Calculated properties

According to HSE, tetragonal ordered Ba2.5Sr1.5CaZn [I4mm] (ordering with I4mm symmetry, 53% of pairs unlike) (remark: doubtful: it includes the strain energy of another functional's geometry) has a heat of formation of -0.03 eV atom⁻¹.